With GGA-PBEsol, we obtain for Ag2Zn2TeO6 (C2/m) (at 16 GPa) a volume per atom of 11 A^3/atom.

With MACE-MPA-0 (machine-learned potential), we obtain for Sc3Ir3Rh3AlGa2 (Imm2) a volume per atom of 15 A^3/atom.

With GGA-PBEsol, we obtain for TaAuAl (P4/nmm) a volume per atom of 17 A^3/atom.

Calculations on Sn6S3TeSe2 (Cm) with PET-MAD-S 1.6 (machine-learned potential) yield a volume per atom of 28 A^3/atom.

Calculations on Au2Ag3In (P-6m2) with r2SCAN meta-GGA yield a volume per atom of 18 A^3/atom.

With r2SCAN meta-GGA, we obtain for MgBeSn2P2As2 (P1) a volume per atom of 24 A^3/atom.

Calculations on SrSc2O4 (Fd-3m) with r2SCAN meta-GGA yield a volume per atom of 14 A^3/atom.

Calculations on ScBiSbInO6 (R3) (at 8 GPa) with GGA-PBEsol yield a volume per atom of 13 A^3/atom.

Calculations on SrZnSn (P63/mmc) with GGA-PBEsol yield a volume per atom of 27 A^3/atom.

Calculations on Be2Zn3S4Se (I-4m2) with PBE0+SOC yield a volume per atom of 18 A^3/atom.

With vdW-DF3-opt1, we obtain for TePI (P3m1) a volume per atom of 29 A^3/atom.

Calculations on Cu2InGaSe2Te2 (C2) (biaxially strained by -3% in the (001) plane) with r²SCAN+rVV10 yield a volume per atom of 25 A^3/atom.